Computed values

TiHg in P4/mmm by r²SCAN, for the best-conducting or the mean polarisation (remark: above a zero of ε1 at 1.21 eV that is too damped to count) => lowest plasmon excitation energy (polarization-averaged or polarized along the best-conducting direction) 12.78 eV
tetragonal Mn2Tl3F7 in I4/mmm, tetragonal by r2SCAN => density ρ 7.17 g/cm3, decomposition energy (negative if stable) 9 meV/atom, atomization energy per atom 3.98 eV per atom
monoclinic SnZn2GeN4(230) surface in Pc, monoclinic by r2SCAN (remark: may be polar) => E_surf 1.81 J m⁻²
tetragonal AlNi4 in I4/m, tetragonal by r2SCAN => density ρ 7.97 g/cm3, decomposition energy (negative if stable) 49 meV/atom, atomization energy per atom 4.72 eV per atom, DOS at the Fermi level 0.86 per eV per atom
tetragonal Cu8Si in I4/mmm, tetragonal by r2SCAN => r2SCAN resistivity of a square wire of width 8 nm at room temperature, including any spin-orbit correction 11.9 uOhm cm, τ_Drude (300 K, r2SCAN, SOC-corrected where applicable) 17.6 fs, electrical resistivity due to phonon scattering at 77 K in the Ziman approximation, using r2SCAN with any correction for spin-orbit interaction 0.72 uOhm cm, bare plasma frequency from the r2SCAN functional, after any correction for spin-orbit effects 7.48 eV, temperature coefficient of the phonon-limited resistivity at room temperature (r2SCAN, with any spin-orbit correction) 0.368 % per K, ratio of the largest to the smallest principal resistivity 1.30
orthorhombic MoMgTeO6 in P21212, orthorhombic by r²SCAN+rVV10 => magnetization M 0.00 Bohr magnetons per atom
orthorhombic PdSr2O3 in Immm, orthorhombic by TASK => computed direct–fundamental bandgap difference (TASK) 0.48 eV
trigonal Sc2MgS3 in P-3m1, trigonal by r2SCAN => shear modulus of elasticity 53 GPa, modulus of elasticity 135 GPa
V3AsN in Cmcm by PBEsol => density ρ 6.94 g/cm3, decomposition energy (negative if stable) 25 meV/atom, DOS at the Fermi level 0.92 per eV per atom
tetragonal Fe3Mn2Ge in I41/amd, tetragonal by r2SCAN => shear modulus of elasticity 65 GPa, modulus of elasticity 168 GPa
hexagonal GaPt2Mg4Ge in P-6m2, hexagonal by r2SCAN => density ρ 7.41 g/cm3, decomposition energy (negative if stable) -10 meV/atom, atomization energy per atom 3.79 eV per atom, DOS at the Fermi level 0.15 per eV per atom
spinel Ga2ZnO4 in Fd-3m, cubic by PBEsol, at 300 K with vibrations => vibrationally corrected PBEsol equilibrium volume at room temperature 10.47 Å³ per atom
orthorhombic ordered InAs0.75P0.25 in Pmm2, orthorhombic by r2SCAN => r2SCAN λep at a hole doping of 0.1 h⁺/atom 0.26, logarithmic average phonon frequency ω_log at 0.1 holes per atom in r2SCAN 11.6 meV, r2SCAN superconducting transition temperature from anisotropic theory with 0.1 holes per atom 0.0 K, SC transition temperature (r2SCAN, hole-doped, 0.1 h⁺/atom) 0.0 K
orthorhombic MoYO3 in Pnma, orthorhombic by r²SCAN+U+rVV10 => shear modulus of elasticity 73 GPa, modulus of elasticity 194 GPa
orthorhombic LuLaS3 in Pnma, orthorhombic by r2SCAN => magnetization M 0.00 Bohr magnetons per atom
Rb2TeS in Pnma by r2SCAN => density ρ 3.69 g/cm3, decomposition energy (negative if stable) 3 meV/atom, atomization energy per atom 2.74 eV per atom